First-principles data

| compound | case | theory | remark | result |
|---|---|---|---|---|
| a-InGaZnO4 at a low density of 4.75 g/cm³ | Ga atom (bonded to 4 O; 3.87 Å from the defect) at interstitial H (charge -1; as a hydroxyl; nearest metals Zn at 2.3 Å, Ga at 2.3 Å, In at 2.6 Å, In at 2.8 Å and In at 2.8 Å) | LAK on r²SCAN geometries | such values missed their lab check; a learned potential made the glass; it may ionize in a larger cell; metals trap two of the electrons, and in HSE06 such forms are almost never as stable as charge +1; includes a lasting rearrangement of the glass | quadrupole coupling C_Q of ⁷¹Ga 22.3 MHz |
| amorphous indium gallium zinc oxide with an atomic ratio of In:Ga:Zn = 3:1:2 | Ga atom (bonded to 4 O; 3.09 Å from the defect) at an O vacancy (charge +2; the missing O was bonded to 2 In and 1 Ga; nearest metals In at 2.2 Å, In at 2.5 Å, Ga at 3.0 Å, Ga at 3.1 Å and In at 3.3 Å) | r2SCAN | such values missed their lab check; a learned potential made the glass; includes a lasting rearrangement of the glass | quadrupole coupling C_Q of ⁷¹Ga 10.5 MHz; field-gradient asymmetry η 0.61 |
| amorphous In-Ga-Zn oxide (In:Ga:Zn = 2:1:1) | Ga atom (neighbours O at 1.81, 1.86 and 1.97 Å; H at 1.56 Å; nearest metal Zn at 2.87 Å; 1.56 Å from the defect) at an O vacancy holding two H (charge 0; as two H on metals; the missing O was bonded to 2 Ga and 1 Zn; nearest metals Ga at 1.9 Å, Zn at 1.9 Å, Ga at 2.2 Å, Ga at 2.8 Å and In at 3.6 Å) | LAK on r²SCAN geometries | such values missed their lab check; a learned potential made the glass; includes a lasting rearrangement of the glass | quadrupole coupling C_Q of ⁷¹Ga 31.9 MHz; field-gradient asymmetry η 0.73 |
| amorphous Ga2O3 | Ga atom (bonded to 5 O at 1.88 to 1.99 Å), defect-free, quenched sample 2 | r²SCAN with semicore states | such values missed their lab check; a learned potential made the glass | quadrupole coupling C_Q of ⁷¹Ga 7.1 MHz |
| amorphous indium gallium zinc oxide with an atomic ratio of In:Ga:Zn = 1:3:2 | Ga atom (with a share of the trapped electrons; neighbours O at 1.85, 1.87 and 1.90 Å; nearest metal In at 2.57 Å; 3.33 Å from the defect) at interstitial H (charge -1; as a hydroxyl; nearest metals Ga at 2.4 Å, Ga at 2.5 Å, Zn at 2.6 Å, Zn at 2.7 Å and In at 2.8 Å) | HSE06 on r²SCAN geometries | such values missed their lab check; a learned potential made the glass; metals trap two of the electrons, and in HSE06 such forms are almost never as stable as charge +1 | quadrupole coupling C_Q of ⁷¹Ga -16.5 MHz; field-gradient asymmetry η 0.27 |
| amorphous indium gallium zinc oxide with an atomic ratio of In:Ga:Zn = 4:2:3 | Ga atom (bonded to 4 O at 1.80 to 1.86 Å), quenched, defect-free, sample ID 6 | r2SCAN | such values missed their lab check; a learned potential made the glass | quadrupole coupling C_Q of ⁷¹Ga 15.1 MHz; field-gradient asymmetry η 0.21 |
| amorphous indium gallium zinc oxide with an atomic ratio of In:Ga:Zn = 1:1:2 | Ga atom (bonded to 4 O at 1.75 to 1.94 Å), quenched, defect-free, sample ID 6 | r2SCAN | such values missed their lab check; a learned potential made the glass | quadrupole coupling C_Q of ⁷¹Ga -33.4 MHz; field-gradient asymmetry η 0.57 |
| amorphous In-Ga-Zn oxide (In:Ga:Zn = 2:2:1) | Ga atom (bonded to 4 O at 1.81 to 1.89 Å) (the higher in coupling of 2 such), defect-free, quenched sample 6 | HSE06 on r²SCAN geometries | such values missed their lab check; a learned potential made the glass | quadrupole coupling C_Q of ⁷¹Ga 21.9 MHz |
| a-InGaO (In:Ga = 1:2) | Ga atom (bonded to 4 O at 1.84 to 1.89 Å), quenched, defect-free, sample ID 1 | r2SCAN | such values missed their lab check; a learned potential made the glass | quadrupole coupling C_Q of ⁷¹Ga -18.9 MHz; field-gradient asymmetry η 0.76 |